## Al3CoNiPt [P4mm]
r2SCAN-L results
volume: 13 Å³ per atom